Within r2SCAN+rVV10, initially clean, unterminated 4H-SiC(11-20) after adsorbing 7.5 nm⁻² of Cl (cell area 1.07 nm²) (remark: from a provisional projection) is found to have a mean ICOHP per Cl–Si bond, added Cl with 1 Si neighbours of -7.74 eV and a mean chlorine–silicon bond order (ICOBI) for added chlorine bound to 1 Si of 0.89.